{"compound": "ordered In0.5Al0.5N", "space_group": "#156", "system": "-0.5% uniaxial strain along [0001]", "method": "SevenNet-l3i5 (machine-learned potential)", "E_strain [meV/atom]": 0.255, "applied uniaxial stress (σ > 0 for tension) [GPa]": -1.225}
{"compound": "La3Al", "space_group": "#221", "system": "on the lattice of La3In", "method": "r2SCAN meta-GGA", "mean NN distance [Å]": 3.589, "mean distance between the aluminum site and the 12 closest atoms [Å]": 3.589}
{"compound": "ZnHfSi2O7", "space_group": "C2", "method": "DFT (PBEsol)", "heat of formation [eV per atom]": -2.77}
{"compound": "TaNbIr2", "space_group": "P4/mmm", "system": "+1.6% biaxial strain in the (001) plane", "method": "DFT (PBE)", "mean density of states in a window of roughly ±0.2 eV centred on EF [states/eV per atom]": 0.800}
{"compound": "Li2PdIn", "space_group": "#216", "system": "+2% uniaxial strain along [111], other dimensions held", "method": "DFT (PBEsol)", "remark": "doubtful: it includes the strain energy of another functional's geometry", "E_strain [meV/atom]": 7.820}
{"compound": "tin disulfide (SnS2)", "space_group": "#136", "method": "DFT (PBEsol)", "density [g cm⁻³]": 4.352, "mean NN distance [Å]": 2.514, "lattice parameter a [Å]": 6.079, "lattice parameter c [Å]": 3.775, "mean distance between the sulfur site and the 3 closest atoms [Å]": 2.555, "measured": "SnS2 (P-3m1): density = 4.5 g/cm³ (288 to 298 K)"}
{"compound": "KH2PO3S", "space_group": "#8", "system": "+1% biaxial strain in the (010) plane, other dimensions held", "method": "GLLB-SC", "remark": "doubtful", "hole effective mass (harmonic mean over directions) [mₑ]": 8.459}
{"compound": "ScPb2SbO6", "space_group": "#44", "method": "GLLB-SC", "theoretical energy band gap [eV]": 4.87}
{"compound": "HfSiCSn", "space_group": "#156", "system": "on the lattice of GeSiCSn", "method": "rev-vdW-DF2", "mean density of states in a window of roughly ±0.4 eV centred on EF [states/eV per atom]": 0.442}
{"compound": "LaBiAl2O6", "space_group": "P4/mmm", "method": "RPBE", "remark": "doubtful", "hole effective mass (harmonic mean over directions) [mₑ]": 1.268}
{"compound": "In3GaN3As", "space_group": "#156", "system": "+3% shear strain between [0001] and [11-20]", "method": "DFT (PBEsol)", "mean NN distance [Å]": 2.187, "shortest In–neighbor distance in the first coordination shell [Å]": 2.135, "maximum distance from In to its first-shell neighbors [Å]": 2.204}
{"compound": "MnVP2", "space_group": "#31", "system": "-1% uniaxial strain along [100]", "method": "PET-MAD-S 1.6 (machine-learned potential)", "E_strain [meV/atom]": 1.071, "applied uniaxial stress (σ > 0 for tension) [GPa]": -2.802}
{"compound": "Hg2MgSeTe2", "space_group": "#119", "method": "SevenNet-l3i5 (machine-learned potential)", "frequency of the lowest Γ-point optical mode (negative values denote imaginary frequencies) [1/cm]": 24.52}
{"compound": "Na2HCl", "space_group": "#166", "system": "-2.4% biaxial strain in the (0001) plane, other dimensions held", "method": "DFT (PBEsol)", "remark": "without LO-TO splitting", "highest optical phonon frequency at Γ [1/cm]": 695}
{"compound": "Cr3AlB6O15", "space_group": "#146", "method": "r2SCAN meta-GGA", "largest atomic spin magnetic moment [Bohr magnetons]": 2.870}
{"compound": "ordered Ta0.5Nb0.5N", "space_group": "#187", "system": "+1.5% biaxial strain in the (0001) plane", "method": "DFT (PBEsol)", "lattice parameter a [Å]": 2.996, "lattice parameter c [Å]": 5.491, "density [g cm⁻³]": 11.74, "mean NN distance [Å]": 2.206, "shortest N–neighbor distance in the first coordination shell [Å]": 2.204, "maximum distance from N to its first-shell neighbors [Å]": 2.213}